{"formula": "MgGe₃O₄", "case": "freestanding sheet", "xc": "DFT (r2SCAN)", "remark": "doubtful", "EA [eV]": 3.05}
{"formula": "MnNaP (100) surface", "sg": "P4/nmm", "case": "3.8 Å film", "xc": "DFT (LDA)", "remark": "doubtful: it includes the strain energy of another functional's geometry", "E_surf [J/m^2]": 1.31}
{"formula": "CdTe", "case": "(110)-oriented film, about 9 Å thick, with S for the outermost Te", "xc": "DFT (PBEsol)", "ionization potential [eV]": 5.57}
{"formula": "GeSc₂Te₄", "sg": "I4̄m2", "case": "Ga dopant on a Ge site (Ga_Ge), 1 in 5", "xc": "DFT (r2SCAN)", "energy of substitution [eV]": -0.23}